| formula | space group | method | magnetic moment per atom [μB per atom] |
|---|---|---|---|
| Ti3SnO8 | Cmmm, No. 65 | r2SCAN meta-GGA | 0.00 |